Computed values

Q: What does HISS give for Ga_Al point defect close to the interface of amorphous Al2O3 on amorphous InGaZn4O7 (0.9 Å into the amorphous Al2O3 from interface 1, at a site bonded to 4 O) (remark: one site in one model; shallow levels aren't counted)?
A: The Fermi-level-independent charge state in the band gap of amorphous InGaZn4O7 is 0.00 e.